DFT results

## body-centered cubic Ti, under 2 GPa
AM05 results
remark: doubtful: it includes the strain energy of another functional's geometry
enthalpy relative to the P6/mmm phase: 118.3 meV per atom